A (100) slab of Ti5PtZn2 (I4/mmm) (9.5-Å-thick slab) was studied in r2SCAN meta-GGA, where its density of states within about 0.2 eV of the Fermi energy equals 1.264 states/eV per atom.
A (001) slab of GaAl2PAs2 (Immm) (17.0-Å-thick slab) was studied in HSE06 hybrid DFT, where its density of states within about 0.2 eV of the Fermi energy equals 0.230 states/eV per atom.
A (10-10) slab of Ti6AuAs2 (P-62m) (12.1-Å-thick slab) was studied in DFT (PBEsol), where its density of states within about 0.2 eV of the Fermi energy equals 1.242 states/eV per atom.
Within MVS, a (11-20) film of TiAuAl (about 9 Å thick, with In for the outermost Al) is found to have a density of states within about 0.2 eV of the Fermi energy of 0.874 states/eV per atom.